Simulation summary

* KTl3Cl4 (P4/mmm): r2SCAN+rVV10 cell volume per atom 27.0 Å³ per atom
* RbZn4P3 (P4/mmm): DFT-r2SCAN net magnetic moment μ 0.00 μB per atom
* RaSrHf2O6 (Cmmm): DFT-r2SCAN mass density 8.83 g/cm3, energy relative to competing phases 16 meV atom⁻¹, cohesive energy of the solid 6.90 eV/atom
* Na4GeO3(O2) (P-1): DFT-r2SCAN cell volume per atom 13.6 Å³ per atom
* MoNaO6V (Cm): G₀W₀@r2SCAN calculated smallest vertical QP gap minus fundamental QP gap (G₀W₀ without e–h interaction) 0.03 eV
* F6K2NiPd (P4/mmm): DFT-HSE06 calculated Eg (direct) 3.69 eV, mass density 4.08 g/cm3
* strontium chromite (P3121): r2SCAN+U maximum on-site magnetic moment 1.63 Bohr magnetons, net magnetization 0.00 T, energy of the lowest non-ferromagnetic order relative to the ferromagnetic state -34 meV per magnetic atom [measured: SrCrO3 (tetragonal perovskite, P4/mmm): ordered moment 0.8 μB (for Cr, minority tetragonal phase)]
* NiPd2Th3 (Cmcm): DFT-r2SCAN (remark: the magnetic order is undecided) net magnetic moment μ 0.08 μB per atom
* Ir2RuU (P4/mmm): DFT-r2SCAN formation energy from the elements -0.63 eV/atom
* Al2Be3C8Si5 (P3m1), spin polarization neglected: DFT-r2SCAN cell volume per atom 9.6 Å³ per atom
* TiSi2S4Br3 (Imma): DFT-r2SCAN (remark: the magnetic order is undecided) maximum on-site magnetic moment 0.07 Bohr magnetons, net magnetization 0.00 T, Fermi-level spin polarization magnitude 33 %, energy of the lowest non-ferromagnetic order relative to the ferromagnetic state 3 meV per magnetic atom
* Ti2ZnB2 (Pmmm): DFT-r2SCAN formation energy from the elements -0.76 eV/atom
* FeMnRh5Zr (P4/mmm): DFT-r2SCAN net magnetic moment μ 0.00 μB per atom
* MgMn2Te3 (P63/mcm): r2SCAN+rVV10 net magnetic moment μ 0.00 μB per atom
* vanadium(II) oxide (C2/m): DFT-r2SCAN formation energy from the elements -2.20 eV/atom [measured: VO (face-centred cubic, Fm-3m): formation enthalpy -431.8 kJ/mol (298 K)]
* CeRu2Si2 (I4/mmm): DFT-r2SCAN shear modulus of elasticity 85 GPa, tensile modulus 211 GPa